Computed values

HSE predicts that the (100) surface plane of tetragonal RbNaS (space group P4/nmm) (7.0 Å slab) has a surface energy per unit area of 0.4 J/m².
r2SCAN+SOC predicts that the (110) surface plane of tetragonal Y3Cu (space group P4/mmm) (4.9 Å slab) (remark: doubtful: it includes the strain energy of another functional's geometry) has a surface energy per unit area of 0.9 J/m².
optB88-vdW predicts that the (110) surface plane of tetragonal La4YIn5 (space group P4/mmm) (8.1 Å slab) (remark: doubtful: it includes the strain energy of another functional's geometry) has a surface energy per unit area of 1.0 J/m².
GAM predicts that the (110) surface plane of tetragonal TaSe4 (space group P4/mcc) (16.7 Å slab) (remark: doubtful: it includes the strain energy of another functional's geometry) has a surface energy per unit area of -0.1 J/m².
GGA-PBEsol predicts that the (010) surface of InAuAs2 (space group C2/m) (7.4 Å film) has a surface energy per unit area of 0.7 J/m².
GGA-PBEsol gives the (001) surface plane of orthorhombic Ca2MgO3 (space group Immm) (19.5 Å slab) a surface energy per unit area of 1.5 J/m².
vdW-DF3-opt2 gives the (100) surface of RbBaBr3 (space group Pmmn) (9.8 Å film) (remark: doubtful: it includes the strain energy of another functional's geometry) a surface energy per unit area of 0.3 J/m².
GGA-PBEsol gives the (100) surface plane of tetragonal BaMn2Ge2 (space group I4/mmm) (4.0 Å slab) a surface energy per unit area of 1.3 J/m².
Stillinger-Weber (force field) predicts that the (11-20) surface plane of rhombohedral Hg2Zn3Se2Te3 (space group R3m) (8.6 Å slab) has a surface energy per unit area of 0.6 J/m².
r2SCAN+rVV10 predicts that the (100) surface plane of orthorhombic Rb2AgVSe4 (space group Fddd) (5.9 Å slab) (remark: doubtful: it includes the strain energy of another functional's geometry) has a surface energy per unit area of 0.7 J/m².
MACE-MPA-0 (machine-learned potential) gives the (11-20) surface of ScPbIO6 (space group P312) (5.4 Å film) a surface energy per unit area of 0.8 J/m².
r2SCAN+SOC gives the (110) surface plane of tetragonal Y2AuAg3 (space group P4mm) (10.4 Å slab) (remark: doubtful: it includes the strain energy of another functional's geometry) a surface energy per unit area of 1.0 J/m².
GGA-PBEsol predicts that the (010) surface plane of orthorhombic NbPd2 (space group Immm) (7.8 Å slab) has a surface energy per unit area of 2.6 J/m².
r2SCAN+rVV10 predicts that the (010) surface plane of monoclinic MgPb2SnSe4 (space group C2/m) (10.4 Å slab) has a surface energy per unit area of 0.6 J/m².
GGA-PBEsol gives the (001) surface plane of monoclinic MgSn2 (space group C2/m) (8.6 Å slab) a surface energy per unit area of 0.4 J/m².
PET-OMat-S (machine-learned potential) gives the (001) surface of V4SiSe8 (space group F-43m) (14.9 Å film) a surface energy per unit area of 0.2 J/m².
PET-OMat-S (machine-learned potential) gives the (100) surface plane of tetragonal Fe5Co3 (space group I4/mmm) (9.9 Å slab) a surface energy per unit area of 2.4 J/m².
PET-OMat-S (machine-learned potential) predicts that the (100) surface plane of orthorhombic Cu2GeSeTe2 (space group Imm2) (6.4 Å slab) has a surface energy per unit area of 0.3 J/m².
PET-OMat-S (machine-learned potential) predicts that the (101) surface plane of tetragonal Nb4VRu (space group P4/mmm) (9.0 Å slab) has a surface energy per unit area of 2.4 J/m².
WC gives the (10-10) surface plane of hexagonal TiNb2Zn6 (space group P6/mmm) (12.6 Å slab) (remark: doubtful: it includes the strain energy of another functional's geometry) a surface energy per unit area of 2.2 J/m².
PET-MAD-S 1.6 (machine-learned potential) gives the (110) surface plane of cubic BaAgAlH6 (space group F-43m) (10.8 Å slab) a surface energy per unit area of 0.4 J/m².
MACE-MPA-0 (machine-learned potential) predicts that the (11-20) surface of BaZnSn (space group P63/mmc) (4.6 Å film) has a surface energy per unit area of 0.6 J/m².
r2SCAN+SOC predicts that the (100) surface plane of tetragonal BaPdSiGe2 (space group I4mm) (6.8 Å slab) (remark: doubtful: it includes the strain energy of another functional's geometry) has a surface energy per unit area of 0.8 J/m².
r2SCAN+rVV10 gives the (10-10) surface of Ca3NiIn3Ge2 (space group P-62m) (6.3 Å film) a surface energy per unit area of 1.2 J/m².
r²SCAN gives the (110) surface plane of monoclinic Ba2Ir3O8 (space group C2/m) (16.7 Å slab) a surface energy per unit area of 0.8 J/m².
GGA-PBEsol gives the (10-10) surface plane of hexagonal La2PtAs2 (space group P63/mmc) (15.0 Å slab) a surface energy per unit area of 1.3 J/m².
r²SCAN gives the (100) surface plane of tetragonal Na2CdGeO4 (space group I-4) (10.3 Å slab) a surface energy per unit area of 0.9 J/m².
vdW-DF-cx gives the (001) surface plane of monoclinic Mn2Fe (space group C2/c) (3.9 Å slab) (remark: doubtful: it includes the strain energy of another functional's geometry) a surface energy per unit area of 3.4 J/m².
DFT-LDA predicts that the (100) surface plane of orthorhombic BeZn4Se3Te2 (space group Imm2) (6.1 Å slab) (remark: doubtful: it includes the strain energy of another functional's geometry) has a surface energy per unit area of 0.5 J/m².
GGA-PBEsol predicts that the (001) surface plane of orthorhombic LaPdSn2 (space group Cmcm) (4.6 Å slab) has a surface energy per unit area of 1.0 J/m².
rev-vdW-DF2 predicts that the (110) surface plane of cubic ZrCu2Ga (space group Fm-3m) (8.7 Å slab) (remark: doubtful: it includes the strain energy of another functional's geometry) has a surface energy per unit area of 1.7 J/m².
r²SCAN gives the (001) surface plane of monoclinic W4MoSi10 (space group C2/m) (14.8 Å slab) a surface energy per unit area of 2.3 J/m².